DFT results

Cs2Al2As2O9 (P-1), P substituting for As, 1 in 8
functional: HSE06
lattice constant a: 5.057 Å
lattice constant b: 7.276 Å
lattice constant c: 8.340 Å
mean distance from the doped site to its 4 nearest neighbours: 1.539 Å
change in volume per atom: -0.695 %

tetragonal MgLa2 (I4/mmm), point defect Y_La, 1 in 18
functional: r²SCAN
lattice constant a: 4.005 Å
lattice constant c: 12.39 Å
mean distance from the doped site to its 14 nearest neighbours: 3.734 Å
change in volume per atom: -0.639 %

tetragonal In4Al3N7 (I-4m2), point defect Pb_In (site 1 of 2), 12.5% Pb
functional: r²SCAN
lattice constant a: 3.342 Å
lattice constant c: 33.54 Å
mean distance from the doped site to its 4 nearest neighbours: 2.256 Å
change in volume per atom: 1.697 %

CdZn6S7 (C2), Sb substituting for Zn (site 3 of 3), 1 in 12
functional: r²SCAN
lattice constant a: 12.22 Å
lattice constant b: 5.534 Å
lattice constant c: 8.784 Å
change in volume per atom: 3.325 %

orthorhombic Ga3AlPSb3 (Pmm2), point defect Zn_Al, 1 in 4
functional: r²SCAN
lattice constant a: 4.226 Å
lattice constant b: 4.182 Å
lattice constant c: 11.98 Å
mean distance from the doped site to its 4 nearest neighbours: 2.539 Å
change in volume per atom: -0.454 %

monoclinic Mg2V2O7 (C2/m), point defect F_O (4-fold site), 1 in 21
functional: HSE06
lattice constant a: 6.366 Å
lattice constant b: 8.621 Å
lattice constant c: 4.965 Å
mean distance from the doped site to its nearest neighbour: 1.954 Å
change in volume per atom: 0.544 %

monoclinic Sn2ZrF8 (C2/m)
functional: rVV10
lattice constant a: 10.37 Å
lattice constant b: 7.701 Å
lattice constant c: 4.976 Å
density: 4.230 g/cm³
mean distance to the nearest neighbour: 2.102 Å
β of the conventional cell: 108.3 °

ScAlO3 perovskite (Pnma), P substituting for Al, 1 in 8
functional: HSE06
lattice constant a: 5.279 Å
lattice constant b: 7.299 Å
lattice constant c: 4.953 Å
mean distance from the doped site to its 6 nearest neighbours: 2.064 Å
change in volume per atom: 3.188 %